Task: estimate the r2SCAN+rVV10 result for the reaction Si-H* + AlMe2(OiPr) → Si-AlMe(OiPr)* + CH4 (ligand exchange on a hydrogen-ended surface) on silicon (111) surface with one Si–H bond per top-layer atom (cell area 1.15 nm²) (remark: not checked against measurements).
Answer: reaction barrier with respect to the adsorbed initial state 1.09 eV, transition state energy ETS referenced to the non-interacting reactants 0.60 eV, activation barrier for the reverse reaction, starting from the adsorbed products 1.48 eV and overall barrier for reaction and desorption, taken as the largest uphill energy difference from any earlier to any later state 1.09 eV

Q: What does r²SCAN give for interstitial Li in monoclinic HfO2 (charge +1, C1 symmetry, atom: the defect's Li, with 5 O and 2 Hf as neighbours)?
A: The on-site IFC along the stiffest principal axis (rest of the lattice fixed) is 12.8 eV/Å², the intermediate principal value of the onsite force-constant tensor Φii (all other atoms clamped) is 6.62 eV/Å² and the on-site force constant along the softest direction (all other atoms fixed) is 1.61 eV/Å².

Q: What does RPBE//rev-vdW-DF2 give for the reaction Ru(cymene)(chd)* → Ru(cyclo[CH2CHCHCHCHCH])(cymene)* + H* on Ru(0001) (chd: 1,3-cyclohexadiene, cymene: p-cymene)?
A: The saddle-point energy with respect to the gaseous reactant is 1.20 eV.

Q: What does r²SCAN give for MgSr [Pm-3m, No. 221] (r²SCAN geometry)?
A: The average Fermi velocity is 6.48 ×10⁵ m/s.

Q: What does r2SCAN ΔSCF on r2SCAN+rVV10 geometries give for an O atom (in O2; bonded to O, and to Si of the surface) of reacted O2 (turned into CH3O2 (with CH3 from the slab, on Si)) on α-cristobalite SiO2(101) with 2.4 OSiMe3 and 2.4 OH per nm² (coverage 0.61 per nm²) (remark: not checked against measurements; one of several forms of this termination; other products may be lower)?
A: The initial-state component of the O 1s binding energy shift with respect to O coordinated by 2 H atoms in gaseous H2O is 1.08 eV.

Q: What does PBEsol on HSE06 geometries give for a Pt substitutional on Si in beta-Si3N4 (charge +1, spin 1/2, about Cs symmetry, nucleus: Pt with 4 N at 1.84 to 2.00 Å, part of the defect and with the most spin) (remark: transition-metal guests' couplings missed their lab check; the orbital term is left out, and may be large)?
A: The axial hyperfine parameter b for platinum-195 (defined by A∥ = a + 2b) is 167 MHz.

Q: What does DD-r2SCAN give for interstitial N in c-In2O3 (lowest-energy structure taken separately for each charge) (remark: not checked against measurements)?
A: The (3+/2+) level relative to the valence band maximum is 1.20 eV, the ∂(ε(+3/+2) − E_VBM)/∂P is -29 meV/GPa and the pressure coefficient of the energy separation from the (+3/+2) level up to the CBM is 65 meV/GPa.

Task: estimate the r²SCAN result for a Si dangling bond backed by two C and one N near the nitrided SiO2/4H-SiC(11-20) interface (interface 2, 0.7 Å inside the 4H-SiC) (remark: one site in one model; shallow levels aren't counted).
Answer: q(EF = E_VBM), 4H-SiC 1 e and most stable charge state when EF lies at the CBM of 4H-SiC -1 e

Q: What does rev-vdW-DF2 give for MoBr4 [C2/m, No. 12] (remark: open d shells are described poorly without a U)?
A: The mean atomic volume is 27.3 A^3/atom.

Task: estimate the r2SCAN+rVV10 result for a shorted capacitor of polar (Pca21) Hf0.5Zr0.5O2 (001) between W(110) electrodes (8 cation planes thick, ordered alloy, bcc W strained to fit the film, abrupt single-domain model, polarization counted from cubic fluorite, with 1/2 O removed and 1/2 N added for each outermost cation at its top interface, polarized away from the top interface, at the interface that the polarization points away from) (remark: not checked against measurements).
Answer: interface distance d from the film's terminal cations to the electrode's first atomic layer 2.83 angstrom, intralayer buckling of the electrode's 1st layer 0.26 angstrom, QTAIM charge per unit area on the closer half of the electrode 4.20 e/nm², average Bader charge of the film's outermost N atoms -1.51 e, average Bader charge of the film's outermost O atoms -1.24 e and greatest out-of-plane protrusion of the film's N atoms past its interfacial cation layer 1.49 angstrom

Q: What does BEEF-vdW on rev-vdW-DF2 geometries give for an ordered monolayer of the alkyne C14H26 (R-C≡CH → RCC* + ½ H2, R = dodecyl) on Cu(100) (clean surface) (coverage 3.94 molecules nm⁻², 1 per surface cell) (remark: this kind of calculation missed its lab check; such changes were mostly too negative)?
A: The work function shift ΔΦ on coating is -1.44 eV.

Q: What does r²SCAN give for interstitial F paired with interstitial O in zinc-blende SiGe [F-43m, No. 216] (chemically ordered alloy, defect charge -1) (remark: such values missed their lab check; one k-point can split like atoms by about 0.3 eV; the frozen core may make Si's shifts 10 to 20% too large)?
A: The initial-state shift in Si 2p core-electron binding energy (ΔCEBE) from its perfect-crystal value, for a single atom 1.2 Å from the defect center is -0.05 eV, the initial-state shift in Si 2p core-electron binding energy (ΔCEBE) from its perfect-crystal value, for a single atom 2.8 Å from the defect center is -0.24 eV, the initial-state shift in Si 2p core-electron binding energy (ΔCEBE) from its perfect-crystal value, for a single atom 3.5 Å from the defect center is -0.36 eV, the initial-state Si 2p core-level binding-energy shift relative to the perfect crystal (single atom 3.6 Å from the defect center, lower value of the 2 inequivalent sites at that distance) is -0.37 eV, the initial-state ΔEB(Si 2p) w.r.t. perfect crystal (avg. of 2 atoms at r = 3.6 Å from defect center, higher-valued of 2 site types at this r) is -0.29 eV and the initial-state shift in Si 2p core-electron binding energy (ΔCEBE) from its perfect-crystal value, for a single atom 4.4 Å from the defect center is -0.27 eV.

Q: What does r2SCAN+rVV10 give for an m-Hf0.5Zr0.5O2 (110) slab in vacuum (P21/c, 8 cation layers) (ordered in alternate Hf and Zr planes, both in-plane lattice constants strained by +1.5%, zero adsorbate coverage) (remark: not checked against measurements; the k-mesh can miss a band edge)?
A: The ionisation energy I measured to the upper of the slab's two vacuum levels is 6.06 eV, the IE (lower-E_vac face) is 6.03 eV, the depth of the conduction band minimum below the higher of the two surface vacuum levels is 1.88 eV, the lower-vacuum-level-side electron affinity is 1.84 eV and the calculated VBM–CBM gap (counting any surface states) is 4.18 eV.

Q: What does rev-vdW-DF2//r2SCAN+rVV10 give for the reaction Si2H6(g) → SiH3* + SiH3* (dissociative adsorption) at the two atoms of one dimer (bare Si and bare Si) on hydrogen-covered Si0.25Ge0.75 (001) surface with 2×1 periodicity, apart from the reaction site (2.51 nm² supercell) (remark: not checked against measurements; one random arrangement of the alloy)?
A: The reactant adsorption energy (negative if bound) is -0.40 eV and the reaction energy relative to the separated reactants is -2.39 eV.

Task: estimate the r²SCAN result for Ca2LiSi3 [Pnnm, No. 58] (relaxed using the r2SCAN functional, c the shortest axis and b the longest).
Answer: average Fermi velocity 5.64 ×10⁵ m/s

Q: What does r2SCAN-D4//ωB97X-D3(BJ) give for I⁻ production by DEA to gas-phase CBr2I2 with CBr2I as the neutral fragment (remark: not checked against measurements)?
A: The reaction threshold energy from thermochemistry at 0 K is -1.60 eV.